Calculated properties

We ran PET-OMat-S (machine-learned potential) on AlGa2As3 [C222] and found that its average volume per atom is 23.7 Å³/atom.
We ran hybrid DFT (HSE06) on AlGa3As3Sb [R3m] and found that its formation enthalpy is -0.42 eV per atom.
We ran rev-vdW-DF2 on ordered HfS1.2Te0.8 [P3m1] and found that its formation enthalpy is -1.35 eV per atom.
When C4H6N4O3S2 [P-1] is calculated with r2SCAN+D4, the mh* (harmonic average over directions) is 6.143 m_e.